Calculated properties

NiTi martensite by r2SCAN meta-GGA => shortest distance from Ti to its first shell of neighbours 2.518 Å, longest distance from Ti to its first shell of neighbours 2.580 Å